Calculated properties

* antiparallel bilayer of H-WTe2 on GaS with its upper layer shifted 5/6 of the cell's long diagonal from AbbA AcA stacking, sites lettered from the bottom, anions in capitals, strained to a common lattice, AbbA BaB is at 1/3: r2SCAN+rVV10 (remark: not checked against measurements) total energy relative to the AbbA BaB-stacked bilayer 48.27 meV per unit cell, van der Waals gap (distance between facing atomic planes) 3.784 Å, dipole potential step (upper vacuum relative to lower vacuum) -17.4 mV